DFT results

LaY3O8 in Cm was studied in vdW-DF-cx (remark: doubtful: it includes the strain energy of another functional's geometry), where its energy of mixing from LaO2 and YO2 in the Amm2 structure equals 7.582 meV/atom.